Crystal; Space group; Functional; Remark; Highest Γ-point phonon frequency [1/cm]
beta-NaN3; -; PET-OMAD-S (machine-learned potential); without LO-TO splitting; 2196
Ag3Cu3Sn2; P-6m2; MACE-MPA-0 (machine-learned potential); without LO-TO splitting; 163
GaAlN2; R3m; PET-OMAD-S (machine-learned potential); without LO-TO splitting; 702
TaN; P63/mmc, #194; PET-OMAD-S (machine-learned potential); without LO-TO splitting; 662